compound; space group; system; theory; remark; energy of formation [eV]
Hg3Zn3Se3Te2S; P31m; Hg_i×, supercell size: 36 atoms, reference: pure elements; PBEsol+D3; doubtful: it includes the strain energy of another functional's geometry; 1.27
HfZrSe4; I-4m2; neutral Hf-on-Zr antisite, 30-atom cell, from the pure elements; PET-OMat-S (machine-learned potential); -; 0.08
c-indium(III) oxide; -; V_In× (site 1 of 2), 40-atom host supercell, In-rich regime; r2SCAN; -; 9.97
CoNiGe4; R-3m; V_Co×, supercell size: 24 atoms, reference: pure elements; PET-OMat-S (machine-learned potential); -; 1.39
MgZn3S2Se2; Amm2; neutral Se-on-Mg antisite, 32-atom cell, from the pure elements; PET-OMat-S (machine-learned potential); -; 4.28
WMo3S8; Pmm2; V_S× (site 1 of 4), supercell size: 24 atoms, reference: pure elements; PBE+D3(BJ); -; 3.38
ZrSi2-type hafnium disilicide; -; V_Si× (next to 4 Hf and 4 Si), 30-atom host supercell, Hf-rich regime; PBEsol; -; 0.76
Ga4AlAs4Sb; P1; Sb_Ga× (site 1 of 4), supercell size: 30 atoms, reference: pure elements; PBE+D3(BJ); doubtful: it includes the strain energy of another functional's geometry; 2.30
ScGa2N3; P3m1; V_Ga× (site 2 of 4), supercell size: 48 atoms, reference: pure elements; r2SCAN; doubtful; 6.83
L12 AuCu3; Pm-3m; neutral Au-on-Cu antisite, 32-atom cell, Cu-rich; PBEsol; -; 0.36
SrSc2ZrO6; Pmc21; V_Sc×, supercell size: 40 atoms, reference: pure elements; MACE-MPA-0 (machine-learned potential); -; 10.60
Ge2Si5; R3m; V_Si× (site 4 of 10), 42-atom host supercell, Ge-rich regime; PBE; doubtful: it includes the strain energy of another functional's geometry; 3.01
Mg4SSe3; R3m; V_S×, supercell size: 32 atoms, reference: pure elements; MACE-MPA-0 (machine-learned potential); -; 4.64
SrMgSe2; R-3m; V_Mg×, -1.5% biaxial strain in the (0001) plane (cubic {111}), 28-atom supercell, referenced to the pure elements; PBE+D3(BJ); doubtful: it includes the strain energy of another functional's geometry; 5.07
CuAu-ordered GaAlN2; P-4m2; neutral Ga vacancy, 32-atom cell, from the pure elements; PET-OMat-S+D3(BJ) (machine-learned potential); -; 7.79
ScGaAl2O6; Cm; V_Al× (site 2 of 2), supercell size: 30 atoms, reference: pure elements; revPBE; doubtful: it includes the strain energy of another functional's geometry; 11.66